Computed values

| Compound | Symmetry | System | experiment | Theory | Calculated bandgap [eV] |
|---|---|---|---|---|---|
| B5P2AsBi2 | C2 | at 20 GPa | - | DFT (LDA) | 0.97 |
| SrPt3Si2 | P6/mmm, no. 191 | - | - | hybrid DFT (HSE06) | 0.00 |
| YAlN2 | P3m1, no. 156 | (10-10) plane strained biaxially by -1.5%, remaining dimensions unchanged | - | hybrid DFT (HSE06) | 2.96 |
| Al3BP3As | Pmm2, no. 25 | under biaxial strain of +1.5% in the (001) plane | - | hybrid DFT (HSE06) | 1.52 |
| InGaB2N4 | I-42m | -0.8% uniaxial strain along [001] | - | hybrid DFT (HSE06) | 3.37 |
| BaSb2O4 | R-3m | - | - | HSE06+D3 | 2.93 |
| WO3 | Pm-3m, no. 221 | under biaxial strain of +3.6% in the (111) plane | unstrained WO3 (P21/c): band gap 2.68 eV (bulk) | DD-PBE0 | 1.35 |
| Hf2Se | P63/mmc, no. 194 | - | - | DFT (r2SCAN) | 0.00 |
| CuAlSTe | Cc, no. 9 | - | - | mTASK | 2.50 |
| SrSn2N2 | R-3m | - | - | HSE06+D3(BJ) | 1.57 |
| GaAl4P5 | I-4 | +1% biaxial strain in the (110) plane, other dimensions held | - | DD-PBE0 | 2.27 |
| MgHfIrIn | F-43m, no. 216 | - | - | r²SCAN+rVV10 | 0.95 |
| Al2NP | Pmn21, no. 31 | under 12 GPa | - | B3LYP | 1.48 |
| Ce2BiO2 | I4/mmm, no. 139 | - | - | DFT (PBEsol) | 0.00 |
| Ca6SnPbNF | F-43m, no. 216 | - | - | hybrid DFT (HSE06) | 0.64 |
| Cs3K2AgSb2 | R-3m, no. 166 | - | - | PBE0 | 2.22 |